Calculated properties

monoclinic yttrium scandium selenide (YSc3Se6) (space group P21/m, No. 11), Sc vacancy (V(Sc)), site 2e at 0.17 0.25 0.6, in the growth that favours it most | r2SCAN with HSE06 band edges (remark: further charges may be stable) | defect formation energy with E_F halfway between the VBM and CBM 0.82 eV
orthorhombic Y4GeO8 (space group Pnma, No. 62), Y self-interstitial (Y(i)), in the growth that favours it most | r2SCAN with HSE06 band edges (remark: further charges may be stable) | defect formation energy with E_F halfway between the VBM and CBM 4.39 eV
Cu10Te4S13 (space group Cm), Cu vacancy, site 2a at 0 0 0, in the growth that favours it most | r2SCAN with HSE06 band edges (remark: further charges may be stable) | defect formation energy with E_F halfway between the VBM and CBM 0.18 eV
monoclinic lanthanum bismuth selenide (LaBi3Se6) (space group P21/m, No. 11), F incorporated on the Se sublattice (F(Se)), site 2e at 0.97 0.25 0.11, in the growth that favours it most | r2SCAN+rVV10 with HSE06 band edges (remark: further charges may be stable) | defect formation energy with E_F halfway between the VBM and CBM 0.94 eV
orthorhombic P4ON6 (space group Pnnm, No. 58), S incorporated on the N sublattice (S(N)), site 8h at 0.18 0.88 0.3, in equilibrium with the phases into which the crystal would decompose | r2SCAN with HSE06 band edges (remark: further charges may be stable) | defect formation energy with E_F halfway between the VBM and CBM 2.05 eV
monoclinic BaSn2O4H2 (space group P21/m, No. 11), N incorporated on the O sublattice (N(O)), site 2e at 0.79 0.25 0.71, in equilibrium with the phases into which the crystal would decompose | r2SCAN+rVV10 with HSE06 band edges (remark: further charges may be stable) | defect formation energy with E_F halfway between the VBM and CBM 1.44 eV
Mg2Cd3Se5 (space group I-4m2), In on Cd's site, site 4e at 0 0 0.2, in the growth that favours it most | r2SCAN+rVV10 with HSE06 band edges | defect formation energy with E_F halfway between the VBM and CBM -0.34 eV
CsKZrS3 (space group C2/c), Tb on K's site, in the growth that favours it most | r2SCAN+rVV10 with HSE06 band edges (remark: further charges may be stable) | defect formation energy with E_F halfway between the VBM and CBM 0.47 eV
scheelite zirconium germanate, H at an interstitial site (H(i)), in the growth that favours it most | r2SCAN with HSE06 band edges | defect formation energy with E_F halfway between the VBM and CBM 1.18 eV
Na8GeAs4 (space group Fd-3m), Ge vacancy, in the growth that favours it most | r2SCAN with HSE06 band edges (remark: further charges may be stable) | defect formation energy with E_F halfway between the VBM and CBM 0.99 eV
tetragonal barium zirconium oxide (Ba4Zr3O10) (space group I4/mmm, No. 139), Dy incorporated on the Ba sublattice (Dy(Ba)), site 4e at 0 0 0.3, in the growth that favours it most | r2SCAN with HSE06 band edges (remark: further charges may be stable) | defect formation energy with E_F halfway between the VBM and CBM -0.32 eV
MgSe2O5 (space group Pbcn), N on O's site, site 4c at 0 0.43 0.25, in the growth that favours it most | r2SCAN with HSE06 band edges | defect formation energy with E_F halfway between the VBM and CBM 3.02 eV
X2-LSO, Lu self-interstitial (Lu(i)), in the growth that favours it most | r2SCAN with HSE06 band edges | defect formation energy with E_F halfway between the VBM and CBM 2.33 eV
trigonal yttrium scandium nitride (YSc2N3) (space group P-3m1, No. 164), Zr incorporated on the Y sublattice (Zr(Y)), in the growth that favours it most | r2SCAN with HSE06 band edges (remark: Its formation energy is below zero at every Fermi level, so either the crystal takes up this defect in bulk, or a competing phase that would limit it isn't listed) | defect formation energy with E_F halfway between the VBM and CBM -0.92 eV
Cu2HgSnSe3S (space group Cm), Er on Hg's site, in the growth that favours it most | r2SCAN with HSE06 band edges | defect formation energy with E_F halfway between the VBM and CBM 1.08 eV
orthorhombic zinc phosphide (Zn7P10) (space group Fdd2, No. 43), C incorporated on the P sublattice (C(P)), site 16b at 0.05 0.37 0.6, in the growth that favours it most | r2SCAN with HSE06 band edges (remark: further charges may be stable) | defect formation energy with E_F halfway between the VBM and CBM 1.64 eV
monoclinic InBiTeS2 (space group P21/m, No. 11), Mg incorporated on the In sublattice (Mg(In)), in the growth that favours it most | r2SCAN+rVV10 with HSE06 band edges | defect formation energy with E_F halfway between the VBM and CBM 0.62 eV
orthorhombic tellurium dioxide (TeO2) (space group Fdd2, No. 43), O vacancy (V(O)), in the growth that favours it most | r2SCAN with HSE06 band edges (remark: further charges may be stable) | defect formation energy with E_F halfway between the VBM and CBM 1.16 eV
cubic silver niobium sulfide (Ag3NbS4) (space group P-43m, No. 215), S self-interstitial (S(i)), in the growth that favours it most | r2SCAN+rVV10 with HSE06 band edges (remark: further charges may be stable) | defect formation energy with E_F halfway between the VBM and CBM 1.29 eV
orthorhombic lanthanum selenite (La2(SeO3)3) (space group Pnma, No. 62), Zr incorporated on the La sublattice (Zr(La)), in the growth that favours it most | r2SCAN with HSE06 band edges | defect formation energy with E_F halfway between the VBM and CBM 2.18 eV
orthorhombic magnesium palladium platinum oxide (MgPd2PtO6) (space group Cmmm, No. 65), H at an interstitial site (H(i)), in equilibrium with the phases into which the crystal would decompose | r2SCAN with HSE06 band edges | defect formation energy with E_F halfway between the VBM and CBM 1.19 eV
triclinic Y2MoO12Se3 (space group P-1, No. 2), Zr incorporated on the Y sublattice (Zr(Y)), site 2i at 0.2 0.18 0.17, in the growth that favours it most | r2SCAN with HSE06 band edges (remark: further charges may be stable) | defect formation energy with E_F halfway between the VBM and CBM 0.40 eV
monoclinic lutetium bismuth oxide (LuBiO3) (space group C2/c, No. 15), Bi vacancy (V(Bi)), in the growth that favours it most | r2SCAN with HSE06 band edges (remark: further charges may be stable) | defect formation energy with E_F halfway between the VBM and CBM 1.62 eV
barite (barium sulfate), H at an interstitial site (H(i)), in the growth that favours it most | r2SCAN with HSE06 band edges | defect formation energy with E_F halfway between the VBM and CBM 2.11 eV
orthorhombic cesium thulium zinc telluride (CsTmZnTe3) (space group Cmcm, No. 63), F incorporated on the Te sublattice (F(Te)), site 8f at 0 0.38 0.55, in the growth that favours it most | r2SCAN+rVV10 with HSE06 band edges | defect formation energy with E_F halfway between the VBM and CBM 1.58 eV
tetragonal mercury beryllium selenide (HgBeSe2) (space group I-42d, No. 122), Se self-interstitial (Se(i)), in the growth that favours it most | r2SCAN with HSE06 band edges | defect formation energy with E_F halfway between the VBM and CBM 2.29 eV
trigonal Ga2Mg2SeS4 (space group P-3m1, No. 164), S-on-Se antisite defect (S(Se)), in the growth that favours it most | r2SCAN+rVV10 with HSE06 band edges (remark: Its formation energy is below zero at every Fermi level, so either the crystal takes up this defect in bulk, or a competing phase that would limit it isn't listed) | defect formation energy with E_F halfway between the VBM and CBM -0.27 eV
orthorhombic zinc beryllium sulfide (ZnBe2S3) (space group Fdd2, No. 43), Zn-on-S antisite defect (Zn(S)), site 16b at 0.02 0.08 0.62, in the growth that favours it most | r2SCAN with HSE06 band edges | defect formation energy with E_F halfway between the VBM and CBM 3.57 eV
löllingite (iron diarsenide), P incorporated on the As sublattice (P(As)), in the growth that favours it most | r2SCAN with HSE06 band edges | defect formation energy with E_F halfway between the VBM and CBM 0.20 eV
antifluorite magnesium stannide (space group Fm-3m, No. 225), Zn incorporated on the Mg sublattice (Zn(Mg)), in the growth that favours it most | r2SCAN with HSE06 band edges | defect formation energy with E_F halfway between the VBM and CBM 0.47 eV
monoclinic Sc2Se2S (space group C2/m, No. 12), S-on-Se antisite defect (S(Se)), in the growth that favours it most | r2SCAN with HSE06 band edges | defect formation energy with E_F halfway between the VBM and CBM 0.06 eV
orthorhombic barium calcium palladium oxide (Ba2CaPd3O6) (space group Fmmm, No. 69), Ca vacancy (V(Ca)), in the growth that favours it most | r2SCAN with HSE06 band edges (remark: further charges may be stable) | defect formation energy with E_F halfway between the VBM and CBM 0.33 eV